Simulation summary

| compound | symmetry | functional | computed band gap [eV] |
|---|---|---|---|
| V3Ir7 | C2/m | r²SCAN | 0.0 |